DFT results

formula & symmetry & case & functional & result \\
\hline
BaSe$_2$ & C2/c & temperature: 600, bands: hse06, carriers: electrons, doping: 19 & AMSET without the carriers' screening of phonons (r2SCAN's bands fitted to HSE06's, with spin-orbit coupling) & mobility of electrons at 600 K by AMSET 20 cm²/(V s); mobility of electrons at 600 K by AMSET along the second-best axis 12 cm²/(V s); share of polar phonons in the pure crystal's scattering of electrons at 600 K 87 %; rate at which polar phonons scatter electrons in the pure crystal at 600 K 259.7 per ps; mobility with 10¹⁹ electrons per cm³ at 600 K by AMSET 18 cm²/(V s); conductivity with 10¹⁹ electrons per cm³ at 600 K by AMSET 28 S/cm \\
ZnHg$_{11}$S$_{12}$ & P1 & temperature: 600, bands: hse06, carriers: electrons, doping: 19 & AMSET without the carriers' screening of phonons (r2SCAN's bands fitted to HSE06's, with spin-orbit coupling) & mobility of electrons at 600 K by AMSET 8 cm²/(V s); mobility of electrons at 600 K by AMSET along the second-best axis 7 cm²/(V s); share of polar phonons in the pure crystal's scattering of electrons at 600 K 93 %; rate at which polar phonons scatter electrons in the pure crystal at 600 K 410.3 per ps; mobility with 10¹⁹ electrons per cm³ at 600 K by AMSET 8 cm²/(V s); conductivity with 10¹⁹ electrons per cm³ at 600 K by AMSET 12 S/cm \\
Bi$_2$Ba$_4$O & I4mm & - & AMSET without the carriers' screening of phonons (r2SCAN's bands fitted to HSE06's, with spin-orbit coupling) & mobility of electrons at 600 K by AMSET 38 cm²/(V s); peak power factor with electrons at 600 K by AMSET 2.9 μW/(cm K²); Seebeck coefficient with 10¹⁹ electrons per cm³ at 600 K by AMSET -216 μV/K; peak figure of merit with electrons at 600 K for an assumed lattice 0.15; mobility of electrons at 600 K by AMSET along the second-best axis 51 cm²/(V s); rate at which polar phonons scatter electrons in the pure crystal at 600 K 177.1 per ps \\
Bi$_2$OSe$_2$ & P4/nmm & temperature: 600, bands: hse06, carriers: electrons, doping: 19 & AMSET without the carriers' screening of phonons (r2SCAN's bands fitted to HSE06's, with spin-orbit coupling) & mobility of electrons at 600 K by AMSET 86 cm²/(V s); mobility of electrons at 600 K by AMSET along the second-best axis 129 cm²/(V s); share of polar phonons in the pure crystal's scattering of electrons at 600 K 92 %; rate at which polar phonons scatter electrons in the pure crystal at 600 K 126.5 per ps; mobility with 10¹⁹ electrons per cm³ at 600 K by AMSET 83 cm²/(V s); conductivity with 10¹⁹ electrons per cm³ at 600 K by AMSET 134 S/cm \\